Computed values

Q: What does PBEsol give for cubic As$_4$La$_3$U [Pm$\bar{3}$m, cubic]?
A: The theoretical density is 7.319 g/cm3, the mean nearest-neighbour distance is 3.003 Å, the lattice parameter a is 6.005 Å, the average bond length from U to its 6 closest atoms is 3.003 Å and the average bond length from La to its 6 closest atoms is 3.003 Å.

Task: estimate the r2SCAN result for orthorhombic GeSiW [Amm2, orthorhombic].
Answer: theoretical density 10.85 g/cm3, mean nearest-neighbour distance 2.614 Å, lattice parameter a 4.276 Å, cell parameter along the b axis 3.254 Å, cell parameter along the c axis 12.52 Å and average bond length from Si to its 10 closest atoms 2.688 Å

Task: estimate the PBEsol result for triclinic BaBiCl$_3$I$_3$Li [P1, triclinic].
Answer: theoretical density 4.563 g/cm3, mean nearest-neighbour distance 2.745 Å, lattice parameter a 7.004 Å, cell parameter along the b axis 7.013 Å, cell parameter along the c axis 7.030 Å and average bond length from Cl to its 3 closest atoms 2.752 Å

Task: estimate the PBEsol result for Rb$_{2}$KV$_{3}$Cl$_{18}$ [Imm2].
Answer: theoretical density 2.440 g/cm3, mean nearest-neighbour distance 2.396 Å, lattice parameter a 6.881 Å, cell parameter along the b axis 20.55 Å, cell parameter along the c axis 9.636 Å and average bond length from K to its 12 closest atoms 3.391 Å